InAl2P3 (Cc); PET-OMAD-S (machine-learned potential); ΔEf -0.44 eV atom⁻¹
TaScSr2O6 (I4/m); BEEF-vdW; ΔEf -3.29 eV atom⁻¹